crystal  symmetry  method  remark  mixing energy relative to ZnRh2O4 and CuRh2O4 in the Fd-3m structure [meV atom⁻¹]
zinc copper rhodium oxide ZnCuRh4O8  F-43m  PW91  doubtful: it includes the strain energy of another functional's geometry  -3.774